{"formula": "HfTiNi4Al2", "sg": "P-6m2", "xc": "r2SCAN", "density of states at the Fermi energy [per eV per atom]": 0.65}
{"formula": "Ag3Zn", "sg": "No. 59", "xc": "r2SCAN", "density of states at the Fermi energy [per eV per atom]": 0.25}